| Compound | Symmetry | System | Theory | Remark | Result |
|---|---|---|---|---|---|
| α-Al2O3 | R-3c, #167 | P_{O} defect, q = +5, P relaxed into a vacancy–P_i-like complex, phonon–electron scattering omitted, n_def = 1 × 10^20 cm^-3 | PBEsol (partly with r2SCAN force constants) + T-matrix and Boltzmann transport | the same calculation in r2SCAN missed its lab check on dopants that give free carriers; the defect's scattering is probably a little low | mean phonon-defect scattering rate at 2 THz (force-constant perturbation only) 5.5 ns⁻¹; mean phonon-defect scattering rate at 3 THz (force-constant perturbation only) 36 ns⁻¹; mean phonon-defect scattering rate at 4 THz (force-constant perturbation only) 290 ns⁻¹; mean phonon-defect scattering rate at 6 THz (force-constant perturbation only) 350 ns⁻¹; mean phonon-defect scattering rate at 8 THz (force-constant perturbation only) 320 ns⁻¹; mean phonon-defect scattering rate at 12 THz (force-constant perturbation only) 320 ns⁻¹ |
| wurtzite AlN | P63mc | Cd on Al's site, charge -1, no free-carrier scattering, 1e20 defects/cm³ | PBEsol (partly with r2SCAN force constants) + T-matrix and Boltzmann transport | the same calculation in r2SCAN missed its lab check on dopants that give free carriers; the defect's scattering is probably a little low; from a small supercell, whose images affect the defect strongly | mean phonon-defect scattering rate at 2 THz (force-constant perturbation only) 0.22 ns⁻¹; mean phonon-defect scattering rate at 3 THz (force-constant perturbation only) 1.4 ns⁻¹; mean phonon-defect scattering rate at 4 THz (force-constant perturbation only) 7.1 ns⁻¹; mean phonon-defect scattering rate at 6 THz (force-constant perturbation only) 160 ns⁻¹; mean phonon-defect scattering rate at 8 THz (force-constant perturbation only) 83 ns⁻¹; mean phonon-defect scattering rate at 12 THz (force-constant perturbation only) 58 ns⁻¹ |
| wurtzite ZnO | P63mc | As on O's site, neutral, 1 unpaired electron, 1e20 defects/cm³ | HSE06 (partly with r2SCAN force constants) + T-matrix and Boltzmann transport | the same calculation in r2SCAN missed its lab check; leaves out scattering by the defect's spin or reorientation; the longest shear waves are probably too slow | mean phonon-defect scattering rate at 0.5 THz (force-constant perturbation only) 0.32 ns⁻¹; mean phonon-defect scattering rate at 1 THz (force-constant perturbation only) 5.9 ns⁻¹ |
| 3C-SiC | - | Hf_{C} defect, neutral, off-site Hf, vacancy–interstitial-like, defect concentration 1×10²⁰ cm⁻³ | r2SCAN + T-matrix and Boltzmann transport | this method missed its lab check | mean phonon-defect scattering rate at 2 THz (force-constant perturbation only) 0.52 ns⁻¹; mean phonon-defect scattering rate at 3 THz (force-constant perturbation only) 3.8 ns⁻¹; mean phonon-defect scattering rate at 4 THz (force-constant perturbation only) 34 ns⁻¹; mean phonon-defect scattering rate at 6 THz (force-constant perturbation only) 110 ns⁻¹; mean phonon-defect scattering rate at 8 THz (force-constant perturbation only) 190 ns⁻¹; mean phonon-defect scattering rate at 12 THz (force-constant perturbation only) 160 ns⁻¹ |
| cubic GaP | - | Ti_{Ga} defect, 1E20 defects/cc, defect charge +1, free-carrier scattering off | PBEsol (partly with r2SCAN force constants) + T-matrix and Boltzmann transport | the same calculation in r2SCAN missed its lab check on dopants that give free carriers; the defect's scattering is probably a little low; from a small supercell, whose images affect the defect strongly | mean phonon-defect scattering rate at 0.5 THz (force-constant perturbation only) 0.034 ns⁻¹; mean phonon-defect scattering rate at 1 THz (force-constant perturbation only) 0.66 ns⁻¹; mean phonon-defect scattering rate at 1.5 THz (force-constant perturbation only) 4.7 ns⁻¹; mean phonon-defect scattering rate at 2 THz (force-constant perturbation only) 24 ns⁻¹; mean phonon-defect scattering rate at 3 THz (force-constant perturbation only) 54 ns⁻¹ |
| c-Si | - | Au_{i} defect, 1E20 defects/cc, defect charge +1, free-carrier scattering off | r2SCAN + T-matrix and Boltzmann transport | this method missed its lab check on dopants that give free carriers; rough, as an atom is too loosely held to be harmonic | mean phonon-defect scattering rate at 1 THz (force-constant perturbation only) 0.056 ns⁻¹; mean phonon-defect scattering rate at 1.5 THz (force-constant perturbation only) 0.31 ns⁻¹; mean phonon-defect scattering rate at 2 THz (force-constant perturbation only) 1.2 ns⁻¹; mean phonon-defect scattering rate at 3 THz (force-constant perturbation only) 18 ns⁻¹; mean phonon-defect scattering rate at 4 THz (force-constant perturbation only) 120 ns⁻¹; mean phonon-defect scattering rate at 6 THz (force-constant perturbation only) 170 ns⁻¹ |
| cubic BAs | - | Al_{i} defect, 1E20 defects/cc, defect charge +1, free-carrier scattering off | r2SCAN + T-matrix and Boltzmann transport | this method missed its lab check on dopants that give free carriers; rough, as its electronic state depends on the k-points | mean phonon-defect scattering rate at 1.5 THz (force-constant perturbation only) 0.43 ns⁻¹; mean phonon-defect scattering rate at 2 THz (force-constant perturbation only) 1.5 ns⁻¹; mean phonon-defect scattering rate at 3 THz (force-constant perturbation only) 10 ns⁻¹; mean phonon-defect scattering rate at 4 THz (force-constant perturbation only) 59 ns⁻¹; mean phonon-defect scattering rate at 6 THz (force-constant perturbation only) 100 ns⁻¹; mean phonon-defect scattering rate at 8 THz (force-constant perturbation only) 96 ns⁻¹ |
| zinc-blende Ge0.5Si0.5 | - | Sb_{Ge} defect, ordered host, 1×10²⁰ defects per cm³ in charge state +1, excluding free-carrier scattering | HSE06 (partly with r2SCAN force constants) + T-matrix and Boltzmann transport | the same calculation in r2SCAN missed its lab check on dopants that give free carriers; the real, disordered material conducts heat much less well | mean phonon-defect scattering rate at 0.5 THz (force-constant perturbation only) 0.00026 ns⁻¹; mean phonon-defect scattering rate at 1 THz (force-constant perturbation only) 0.0048 ns⁻¹; mean phonon-defect scattering rate at 1.5 THz (force-constant perturbation only) 0.033 ns⁻¹; mean phonon-defect scattering rate at 2 THz (force-constant perturbation only) 0.17 ns⁻¹; mean phonon-defect scattering rate at 3 THz (force-constant perturbation only) 4.0 ns⁻¹; mean phonon-defect scattering rate at 4 THz (force-constant perturbation only) 3.4 ns⁻¹ |
| cubic BP | - | Ga_{B} defect, neutral defects at 1e20 cm⁻³ | r2SCAN + T-matrix and Boltzmann transport | this method missed its lab check | mean phonon-defect scattering rate at 1.5 THz (force-constant perturbation only) 0.017 ns⁻¹; mean phonon-defect scattering rate at 2 THz (force-constant perturbation only) 0.056 ns⁻¹; mean phonon-defect scattering rate at 3 THz (force-constant perturbation only) 0.30 ns⁻¹; mean phonon-defect scattering rate at 4 THz (force-constant perturbation only) 1.1 ns⁻¹; mean phonon-defect scattering rate at 6 THz (force-constant perturbation only) 13 ns⁻¹; mean phonon-defect scattering rate at 8 THz (force-constant perturbation only) 85 ns⁻¹ |
| beta-Si3N4 | - | Hf_{Si} defect, neutral defects at 1e20 cm⁻³ | PBEsol (partly with r2SCAN force constants) + T-matrix and Boltzmann transport | the same calculation in r2SCAN missed its lab check; this method makes the pure crystal's conductivity far too high | mean phonon-defect scattering rate at 2 THz (force-constant perturbation only) 1.7 ns⁻¹; mean phonon-defect scattering rate at 3 THz (force-constant perturbation only) 16 ns⁻¹; mean phonon-defect scattering rate at 4 THz (force-constant perturbation only) 34 ns⁻¹; mean phonon-defect scattering rate at 6 THz (force-constant perturbation only) 160 ns⁻¹; mean phonon-defect scattering rate at 8 THz (force-constant perturbation only) 130 ns⁻¹; mean phonon-defect scattering rate at 12 THz (force-constant perturbation only) 77 ns⁻¹ |
| B1 MgO | - | N_{O} defect, charge-neutral paramagnetic centers with 1 unpaired electron, N_def = 1×10^20 cm^-3 | PBEsol (partly with r2SCAN force constants) + T-matrix and Boltzmann transport | the same calculation in r2SCAN missed its lab check; leaves out scattering by the defect's spin or reorientation; the change in the bonds probably reaches beyond the atoms calculated; sensitive to a small gap between the defect's levels | mean phonon-defect scattering rate at 2 THz (force-constant perturbation only) 0.49 ns⁻¹; mean phonon-defect scattering rate at 3 THz (force-constant perturbation only) 2.8 ns⁻¹; mean phonon-defect scattering rate at 4 THz (force-constant perturbation only) 11 ns⁻¹; mean phonon-defect scattering rate at 6 THz (force-constant perturbation only) 51 ns⁻¹; mean phonon-defect scattering rate at 8 THz (force-constant perturbation only) 64 ns⁻¹; mean phonon-defect scattering rate at 12 THz (force-constant perturbation only) 78 ns⁻¹ |
| rutile SnO2 | P42/mnm | Au on Sn's site, charge +1, no free-carrier scattering, 1e20 defects/cm³ | PBEsol (partly with r2SCAN force constants) + T-matrix and Boltzmann transport | the same calculation in r2SCAN missed its lab check on dopants that give free carriers; the defect's scattering is probably a little low | mean phonon-defect scattering rate at 1.5 THz (force-constant perturbation only) 0.72 ns⁻¹; mean phonon-defect scattering rate at 2 THz (force-constant perturbation only) 2.5 ns⁻¹; mean phonon-defect scattering rate at 3 THz (force-constant perturbation only) 29 ns⁻¹; mean phonon-defect scattering rate at 4 THz (force-constant perturbation only) 58 ns⁻¹; mean phonon-defect scattering rate at 6 THz (force-constant perturbation only) 64 ns⁻¹; mean phonon-defect scattering rate at 8 THz (force-constant perturbation only) 59 ns⁻¹ |
| BN | F-43m | As on B's site, neutral, 1e20 defects/cm³ | HSE06 (partly with r2SCAN force constants) + T-matrix and Boltzmann transport | the same calculation in r2SCAN missed its lab check; from a small supercell, whose images affect the defect strongly | mean phonon-defect scattering rate at 3 THz (force-constant perturbation only) 0.33 ns⁻¹; mean phonon-defect scattering rate at 4 THz (force-constant perturbation only) 1.1 ns⁻¹; mean phonon-defect scattering rate at 6 THz (force-constant perturbation only) 7.5 ns⁻¹; mean phonon-defect scattering rate at 8 THz (force-constant perturbation only) 42 ns⁻¹; mean phonon-defect scattering rate at 12 THz (force-constant perturbation only) 210 ns⁻¹; mean phonon-defect scattering rate at 16 THz (force-constant perturbation only) 130 ns⁻¹ |
| C | Fd-3m, #227 | Zn_{C} defect, 1E20 defects/cc, defect charge -2, free-carrier scattering off | r2SCAN + T-matrix and Boltzmann transport | this method missed its lab check on dopants that give free carriers | mean phonon-defect scattering rate at 4 THz (force-constant perturbation only) 0.14 ns⁻¹; mean phonon-defect scattering rate at 6 THz (force-constant perturbation only) 0.75 ns⁻¹; mean phonon-defect scattering rate at 8 THz (force-constant perturbation only) 2.6 ns⁻¹; mean phonon-defect scattering rate at 12 THz (force-constant perturbation only) 25 ns⁻¹; mean phonon-defect scattering rate at 16 THz (force-constant perturbation only) 180 ns⁻¹; mean phonon-defect scattering rate at 24 THz (force-constant perturbation only) 95 ns⁻¹ |
| wurtzite BeO | - | Zn_{Be} defect, neutral defects at 1e20 cm⁻³ | PBEsol (partly with r2SCAN force constants) + T-matrix and Boltzmann transport | the same calculation in r2SCAN missed its lab check | mean phonon-defect scattering rate at 3 THz (force-constant perturbation only) 0.34 ns⁻¹; mean phonon-defect scattering rate at 4 THz (force-constant perturbation only) 1.3 ns⁻¹; mean phonon-defect scattering rate at 6 THz (force-constant perturbation only) 12 ns⁻¹; mean phonon-defect scattering rate at 8 THz (force-constant perturbation only) 94 ns⁻¹; mean phonon-defect scattering rate at 12 THz (force-constant perturbation only) 64 ns⁻¹; mean phonon-defect scattering rate at 16 THz (force-constant perturbation only) 39 ns⁻¹ |
| ZnInGaO4 | R3m, #160 | La_{Ga} defect, ordered model, charge q = 0, n_def = 1×10²⁰ cm⁻³ | r2SCAN + T-matrix and Boltzmann transport | this method missed its lab check; the real, disordered material conducts heat much less well | mean phonon-defect scattering rate at 0.5 THz (force-constant perturbation only) 0.016 ns⁻¹; mean phonon-defect scattering rate at 1 THz (force-constant perturbation only) 0.31 ns⁻¹; mean phonon-defect scattering rate at 1.5 THz (force-constant perturbation only) 2.6 ns⁻¹; mean phonon-defect scattering rate at 2 THz (force-constant perturbation only) 77 ns⁻¹; mean phonon-defect scattering rate at 3 THz (force-constant perturbation only) 70 ns⁻¹; mean phonon-defect scattering rate at 4 THz (force-constant perturbation only) 52 ns⁻¹ |
| beta-Ga2O3 | - | Cu_{i} defect, 1E20 defects/cc, defect charge +1, free-carrier scattering off | PBEsol (partly with r2SCAN force constants) + T-matrix and Boltzmann transport | the same calculation in r2SCAN missed its lab check on dopants that give free carriers; the defect's scattering is probably a little low | mean phonon-defect scattering rate at 1.5 THz (force-constant perturbation only) 1.6 ns⁻¹; mean phonon-defect scattering rate at 2 THz (force-constant perturbation only) 6.3 ns⁻¹; mean phonon-defect scattering rate at 3 THz (force-constant perturbation only) 59 ns⁻¹; mean phonon-defect scattering rate at 4 THz (force-constant perturbation only) 67 ns⁻¹; mean phonon-defect scattering rate at 6 THz (force-constant perturbation only) 83 ns⁻¹ |
| wurtzite GaN | - | Ca_{Ga} defect, 1E20 defects/cc, defect charge -1, free-carrier scattering off | PBEsol (partly with r2SCAN force constants) + T-matrix and Boltzmann transport | the same calculation in r2SCAN missed its lab check on dopants that give free carriers; the defect's scattering is probably a little low | mean phonon-defect scattering rate at 1 THz (force-constant perturbation only) 0.17 ns⁻¹; mean phonon-defect scattering rate at 1.5 THz (force-constant perturbation only) 0.98 ns⁻¹; mean phonon-defect scattering rate at 2 THz (force-constant perturbation only) 4.0 ns⁻¹; mean phonon-defect scattering rate at 3 THz (force-constant perturbation only) 80 ns⁻¹; mean phonon-defect scattering rate at 4 THz (force-constant perturbation only) 72 ns⁻¹; mean phonon-defect scattering rate at 6 THz (force-constant perturbation only) 27 ns⁻¹ |
| monoclinic HfO2 | - | C_{Hf} defect, neutral, off-site C, vacancy–interstitial-like, defect concentration 1×10²⁰ cm⁻³ | r2SCAN + T-matrix and Boltzmann transport | this method missed its lab check; the host's anharmonic force constants fit less well than usual | mean phonon-defect scattering rate at 1.5 THz (force-constant perturbation only) 16 ns⁻¹; mean phonon-defect scattering rate at 2 THz (force-constant perturbation only) 62 ns⁻¹; mean phonon-defect scattering rate at 3 THz (force-constant perturbation only) 120 ns⁻¹; mean phonon-defect scattering rate at 4 THz (force-constant perturbation only) 110 ns⁻¹; mean phonon-defect scattering rate at 6 THz (force-constant perturbation only) 130 ns⁻¹; mean phonon-defect scattering rate at 8 THz (force-constant perturbation only) 140 ns⁻¹ |
| zinc-blende InP | F-43m, #216 | Pb_{In} defect, 1E20 defects/cc, defect charge +1, free-carrier scattering off | PBEsol (partly with r2SCAN force constants) + T-matrix and Boltzmann transport | the same calculation in r2SCAN missed its lab check on dopants that give free carriers; the defect's scattering is probably a little low | mean phonon-defect scattering rate at 0.5 THz (force-constant perturbation only) 0.0029 ns⁻¹; mean phonon-defect scattering rate at 1 THz (force-constant perturbation only) 0.070 ns⁻¹; mean phonon-defect scattering rate at 1.5 THz (force-constant perturbation only) 1.9 ns⁻¹; mean phonon-defect scattering rate at 2 THz (force-constant perturbation only) 12 ns⁻¹; mean phonon-defect scattering rate at 3 THz (force-constant perturbation only) 1.4 ns⁻¹ |
| cubic AlSb | - | In_{Al} defect, neutral defects at 1e20 cm⁻³ | PBEsol (partly with r2SCAN force constants) + T-matrix and Boltzmann transport | the same calculation in r2SCAN missed its lab check | mean phonon-defect scattering rate at 0.5 THz (force-constant perturbation only) 0.0032 ns⁻¹; mean phonon-defect scattering rate at 1 THz (force-constant perturbation only) 0.10 ns⁻¹; mean phonon-defect scattering rate at 1.5 THz (force-constant perturbation only) 6.4 ns⁻¹; mean phonon-defect scattering rate at 2 THz (force-constant perturbation only) 14 ns⁻¹; mean phonon-defect scattering rate at 3 THz (force-constant perturbation only) 2.9 ns⁻¹ |
| zinc-blende AlP | F-43m, #216 | In_{Al} defect, neutral defects at 1e20 cm⁻³ | r2SCAN + T-matrix and Boltzmann transport | this method missed its lab check | mean phonon-defect scattering rate at 1 THz (force-constant perturbation only) 0.0059 ns⁻¹; mean phonon-defect scattering rate at 1.5 THz (force-constant perturbation only) 0.039 ns⁻¹; mean phonon-defect scattering rate at 2 THz (force-constant perturbation only) 0.19 ns⁻¹; mean phonon-defect scattering rate at 3 THz (force-constant perturbation only) 4.0 ns⁻¹; mean phonon-defect scattering rate at 4 THz (force-constant perturbation only) 30 ns⁻¹; mean phonon-defect scattering rate at 6 THz (force-constant perturbation only) 15 ns⁻¹ |
| diamond-cubic Ge | Fd-3m | interstitial Fe, charge +1, 3 unpaired electrons, no free-carrier scattering, 1e20 defects/cm³ | HSE06 (partly with r2SCAN force constants) + T-matrix and Boltzmann transport | the same calculation in r2SCAN missed its lab check on dopants that give free carriers; leaves out scattering by the defect's spin or reorientation; rough, as its electronic state depends on the k-points; rough, as an atom is too loosely held to be harmonic | mean phonon-defect scattering rate at 0.5 THz (force-constant perturbation only) 0.043 ns⁻¹; mean phonon-defect scattering rate at 1 THz (force-constant perturbation only) 1.4 ns⁻¹; mean phonon-defect scattering rate at 1.5 THz (force-constant perturbation only) 100 ns⁻¹; mean phonon-defect scattering rate at 2 THz (force-constant perturbation only) 45 ns⁻¹; mean phonon-defect scattering rate at 3 THz (force-constant perturbation only) 27 ns⁻¹; mean phonon-defect scattering rate at 4 THz (force-constant perturbation only) 30 ns⁻¹ |
| zinc-blende AlAs | - | O_{As} defect, 1E20 defects/cm3 of charge -1, O relaxes away from the ideal site, phonon scattering by carriers not included | r2SCAN + T-matrix and Boltzmann transport | this method missed its lab check on dopants that give free carriers; the defect's scattering is probably a little low | mean phonon-defect scattering rate at 0.5 THz (force-constant perturbation only) 0.058 ns⁻¹; mean phonon-defect scattering rate at 1 THz (force-constant perturbation only) 1.1 ns⁻¹; mean phonon-defect scattering rate at 1.5 THz (force-constant perturbation only) 8.1 ns⁻¹; mean phonon-defect scattering rate at 2 THz (force-constant perturbation only) 41 ns⁻¹; mean phonon-defect scattering rate at 3 THz (force-constant perturbation only) 79 ns⁻¹; mean phonon-defect scattering rate at 4 THz (force-constant perturbation only) 110 ns⁻¹ |